Calculated properties

Compound; Space group; Functional; Result
potassium silver tantalum selenide (K2AgTaSe4); Fddd, no. 70; r²SCAN+rVV10; "Ta-site V_zz -5.68 ×10²¹ V/m²; Ta quadrupolar asymmetry parameter η_Q 0.05; Ta NQCC (absolute value) 435 MHz; highest Ta NQR frequency 93.3 MHz; Se-site V_zz 10.9 ×10²¹ V/m²; Se quadrupolar asymmetry parameter η_Q 0.28"
sodium cerium tin bromide (NaCeSn2Br8); P2/m, no. 10; r²SCAN+U; "Na-site V_zz 0.45 ×10²¹ V/m²; Na quadrupolar asymmetry parameter η_Q 0.30; Na NQCC (absolute value) 1.14 MHz; highest Na NQR frequency 0.578 MHz; Sn-site V_zz -3.48 ×10²¹ V/m²; Sn quadrupolar asymmetry parameter η_Q 0.59"
VRh4Zn2Ge; P4/mmm; DFT (r2SCAN); "V-site V_zz -6.19 ×10²¹ V/m²; V quadrupolar asymmetry parameter η_Q 0.00; V NQCC (absolute value) 7.78 MHz; highest V NQR frequency 1.67 MHz; Rh-site V_zz -2.20 ×10²¹ V/m²; Rh quadrupolar asymmetry parameter η_Q 0.80"
Cr5Mn4 intermetallic; I4/mmm, no. 139; DFT (r2SCAN); "Mn-site V_zz 0.33 ×10²¹ V/m²; Mn quadrupolar asymmetry parameter η_Q 0.30; Mn NQCC (absolute value) 2.64 MHz; highest Mn NQR frequency 0.779 MHz"
CuSbS3; R-3, no. 148; r²SCAN+rVV10; "Cu-site V_zz 6.58 ×10²¹ V/m²; Cu quadrupolar asymmetry parameter η_Q 0.00; Cu NQCC (absolute value) 35.0 MHz; highest Cu NQR frequency 17.5 MHz; Sb-site V_zz 0.68 ×10²¹ V/m²; Sb quadrupolar asymmetry parameter η_Q 0.00"
LaZn2Al4 intermetallic; Cmmm, no. 65; DFT (r2SCAN); "La-site V_zz 4.07 ×10²¹ V/m²; La quadrupolar asymmetry parameter η_Q 0.09; La NQCC (absolute value) 20.3 MHz; highest La NQR frequency 4.34 MHz; Zn-site V_zz 0.85 ×10²¹ V/m²; Zn quadrupolar asymmetry parameter η_Q 0.49"
InO(OH); Pmn21; DFT (r2SCAN); "In-site V_zz 4.21 ×10²¹ V/m²; In quadrupolar asymmetry parameter η_Q 0.99; In NQCC (absolute value) 78.5 MHz; highest In NQR frequency 12.0 MHz; H-site V_zz 2.10 ×10²¹ V/m²; H quadrupolar asymmetry parameter η_Q 0.07"
La3Mg2Ag; P4/mmm; DFT (r2SCAN); "Mg-site V_zz 0.30 ×10²¹ V/m²; Mg quadrupolar asymmetry parameter η_Q 0.00; Mg NQCC (absolute value) 1.47 MHz; highest Mg NQR frequency 0.440 MHz; Ag-site V_zz -3.01 ×10²¹ V/m²; Ag quadrupolar asymmetry parameter η_Q 0.00"
YNbSn intermetallic; P4/nmm, no. 129; DFT (r2SCAN); "Y-site V_zz -3.33 ×10²¹ V/m²; Y quadrupolar asymmetry parameter η_Q 0.00; Nb-site V_zz 2.24 ×10²¹ V/m²; Nb quadrupolar asymmetry parameter η_Q 0.00; Nb NQCC (absolute value) 17.3 MHz; highest Nb NQR frequency 2.89 MHz"
zirconium rhodium germanide (Zr2RhGe2); C2/m, no. 12; DFT (r2SCAN); "Rh-site V_zz 4.64 ×10²¹ V/m²; Rh quadrupolar asymmetry parameter η_Q 0.30"
Sr2CoPoO6; P21/c, no. 14; r²SCAN+U; "Sr-site V_zz -4.80 ×10²¹ V/m²; Sr quadrupolar asymmetry parameter η_Q 0.63; Sr NQCC (absolute value) 35.4 MHz; highest Sr NQR frequency 5.70 MHz; Co-site V_zz 8.16 ×10²¹ V/m²; Co quadrupolar asymmetry parameter η_Q 0.23"
C7H3N4I; P21, no. 4; r²SCAN+rVV10; "I-site V_zz 129 ×10²¹ V/m²; I quadrupolar asymmetry parameter η_Q 0.14; I NQCC (absolute value) 2139 MHz; highest I NQR frequency 639 MHz"
C18H30CdN4O6S2; P-1; r²SCAN+rVV10; "Cd-site V_zz 11.8 ×10²¹ V/m²; Cd quadrupolar asymmetry parameter η_Q 0.60; S-site V_zz 1.11 ×10²¹ V/m²; S quadrupolar asymmetry parameter η_Q 0.78; S NQCC (absolute value) 1.86 MHz; highest S NQR frequency 1.02 MHz"
Li3VO4·8H2O; Pc, no. 7; r²SCAN+rVV10; "V-site V_zz 0.86 ×10²¹ V/m²; V quadrupolar asymmetry parameter η_Q 0.70; V NQCC (absolute value) 1.08 MHz; highest V NQR frequency 0.219 MHz"
Ni2PtSn6 intermetallic; P-31m, no. 162; DFT (r2SCAN); "Ni-site V_zz -1.40 ×10²¹ V/m²; Ni quadrupolar asymmetry parameter η_Q 0.00; Ni NQCC (absolute value) 5.50 MHz; highest Ni NQR frequency 2.75 MHz; Sn-site V_zz -14.0 ×10²¹ V/m²; Sn quadrupolar asymmetry parameter η_Q 0.74"
lanthanum nickel germanide (LaNiGe3); I4mm, no. 107; DFT (r2SCAN); "La-site V_zz 0.22 ×10²¹ V/m²; La quadrupolar asymmetry parameter η_Q 0.00; La NQCC (absolute value) 1.08 MHz; highest La NQR frequency 0.231 MHz; Ni-site V_zz -1.51 ×10²¹ V/m²; Ni quadrupolar asymmetry parameter η_Q 0.00"
sodium silver titanium sulfide (Na2Ag2TiS4); I-42m, no. 121; r²SCAN+rVV10; "Na-site V_zz 0.58 ×10²¹ V/m²; Na quadrupolar asymmetry parameter η_Q 0.63; Na NQCC (absolute value) 1.45 MHz; highest Na NQR frequency 0.774 MHz; Ag-site V_zz -4.84 ×10²¹ V/m²; Ag quadrupolar asymmetry parameter η_Q 0.14"
barium dysprosium cobalt oxide (BaDy2CoO5); Immm, no. 71; r²SCAN+U; "Ba-site V_zz -9.81 ×10²¹ V/m²; Ba quadrupolar asymmetry parameter η_Q 0.49; Ba NQCC (absolute value) 56.0 MHz; highest Ba NQR frequency 29.1 MHz; Co-site V_zz 13.1 ×10²¹ V/m²; Co quadrupolar asymmetry parameter η_Q 0.19"
Sc3In2Al intermetallic; P4/mmm, no. 123; DFT (r2SCAN); "In-site V_zz -12.9 ×10²¹ V/m²; In quadrupolar asymmetry parameter η_Q 0.00; In NQCC (absolute value) 241 MHz; highest In NQR frequency 40.2 MHz; Al-site V_zz -2.58 ×10²¹ V/m²; Al quadrupolar asymmetry parameter η_Q 0.00"
magnesium nickel tungsten oxide (MgNiW2O8); P1, no. 1; r²SCAN+U; "Mg-site V_zz -0.59 ×10²¹ V/m²; Mg quadrupolar asymmetry parameter η_Q 0.67; Mg NQCC (absolute value) 2.82 MHz; highest Mg NQR frequency 0.789 MHz; Ni-site V_zz -2.32 ×10²¹ V/m²; Ni quadrupolar asymmetry parameter η_Q 0.93"
C22H28N2NiO10; P-1, no. 2; r²SCAN+rVV10; "N-site V_zz -6.87 ×10²¹ V/m²; N quadrupolar asymmetry parameter η_Q 0.13; N NQCC (absolute value) 3.40 MHz; highest N NQR frequency 2.66 MHz; Ni-site V_zz -2.89 ×10²¹ V/m²; Ni quadrupolar asymmetry parameter η_Q 0.17"
Y4GeTe2Se; P2/m; r²SCAN+rVV10; "Ge-site V_zz -0.71 ×10²¹ V/m²; Ge quadrupolar asymmetry parameter η_Q 0.94; Ge NQCC (absolute value) 3.37 MHz; highest Ge NQR frequency 0.520 MHz; Se-site V_zz -1.38 ×10²¹ V/m²; Se quadrupolar asymmetry parameter η_Q 0.63"
CuCoO2 delafossite; -; r²SCAN+U; "Cu-site V_zz -7.91 ×10²¹ V/m²; Cu quadrupolar asymmetry parameter η_Q 0.00; Cu NQCC (absolute value) 42.1 MHz; highest Cu NQR frequency 21.0 MHz; Co-site V_zz 0.31 ×10²¹ V/m²; Co quadrupolar asymmetry parameter η_Q 0.00"
Y2CoZn2 intermetallic; C2/m, no. 12; DFT (r2SCAN); "Co-site V_zz 3.31 ×10²¹ V/m²; Co quadrupolar asymmetry parameter η_Q 0.48; Co NQCC (absolute value) 33.6 MHz; highest Co NQR frequency 7.04 MHz"
CoPd12Sn3 intermetallic; P4/mmm, no. 123; DFT (r2SCAN); "Co-site V_zz -3.35 ×10²¹ V/m²; Co quadrupolar asymmetry parameter η_Q 0.00; Co NQCC (absolute value) 34.0 MHz; highest Co NQR frequency 7.28 MHz"
barium palladium niobium oxide (Ba2PdNbO6); Fm-3m, no. 225; DFT (r2SCAN); "Ba-site V_zz -0.01 ×10²¹ V/m²; O-site V_zz 8.62 ×10²¹ V/m²; O quadrupolar asymmetry parameter η_Q 0.00; O NQCC (absolute value) 5.33 MHz; highest O NQR frequency 1.60 MHz"
scandium zirconium antimonide (ScZr2Sb); Cmcm, no. 63; DFT (r2SCAN); "Sc-site V_zz -3.27 ×10²¹ V/m²; Sc quadrupolar asymmetry parameter η_Q 0.03; Sc NQCC (absolute value) 17.4 MHz; highest Sc NQR frequency 3.73 MHz; Sb-site V_zz -2.20 ×10²¹ V/m²; Sb quadrupolar asymmetry parameter η_Q 0.17"
yttrium nickel silicide (YNiSi); I41md, no. 109; DFT (r2SCAN); "Y-site V_zz -0.59 ×10²¹ V/m²; Y quadrupolar asymmetry parameter η_Q 0.68; Ni-site V_zz 3.83 ×10²¹ V/m²; Ni quadrupolar asymmetry parameter η_Q 0.56; Ni NQCC (absolute value) 15.0 MHz; highest Ni NQR frequency 7.88 MHz"
AcSbOSe2; P4/nmm, no. 129; r²SCAN+rVV10; "Ac-site V_zz 20.6 ×10²¹ V/m²; Ac quadrupolar asymmetry parameter η_Q 0.00; Sb-site V_zz -18.8 ×10²¹ V/m²; Sb quadrupolar asymmetry parameter η_Q 0.00; Sb NQCC (absolute value) 247 MHz; highest Sb NQR frequency 74.0 MHz"
SrMgRh intermetallic; I4/mmm, no. 139; DFT (r2SCAN); "Sr-site V_zz 0.61 ×10²¹ V/m²; Sr quadrupolar asymmetry parameter η_Q 0.00; Sr NQCC (absolute value) 4.47 MHz; highest Sr NQR frequency 0.745 MHz; Mg-site V_zz 2.34 ×10²¹ V/m²; Mg quadrupolar asymmetry parameter η_Q 0.79"
lanthanum yttrium sulfide (LaYS2); R-3m, no. 166; DFT (r2SCAN); "La-site V_zz -3.43 ×10²¹ V/m²; La quadrupolar asymmetry parameter η_Q 0.00; La NQCC (absolute value) 17.1 MHz; highest La NQR frequency 3.66 MHz; Y-site V_zz 0.38 ×10²¹ V/m²; Y quadrupolar asymmetry parameter η_Q 0.00"
lithium radium bismuth oxide (LiRa4Bi3O12); Im-3m, no. 229; DFT (r2SCAN); "Li-site V_zz 0.00 ×10²¹ V/m²; Ra-site V_zz -4.18 ×10²¹ V/m²; Ra quadrupolar asymmetry parameter η_Q 0.00; Bi-site V_zz -51.9 ×10²¹ V/m²; Bi quadrupolar asymmetry parameter η_Q 0.00; Bi NQCC (absolute value) 530 MHz"